First-principles data

Calculations on a (001)-oriented slab of osmium diselenide (thickness ≈ 9 Å, S substituted for the outermost Se) with HSE yield a computed minimum direct band gap of 0.856 eV.
With GGA-PBE, we obtain for Ga₇As₂P₂Sb₃ (P1) (remark: doubtful: the gap is so narrow that the bands may be inverted) a conduction-band effective mass of 0.02 mₑ.
Calculations on the (11-20) surface of MgSiO3 (R3c) (9.7 Å film) with PBEsol+D3(BJ) (remark: doubtful: it includes the strain energy of another functional's geometry) yield a γ_surf of 2.21 J m⁻².
Calculations on YMn₆Si₄Ge₂ (P6/mmm) with GGA-PBE yield an electronic density of states near the Fermi level (within about 0.4 eV) of 0.572 states/eV per atom, a spin polarization near the Fermi level of 9.50 % and a highest spin magnetic moment among all atomic sites of 1.986 μ_B.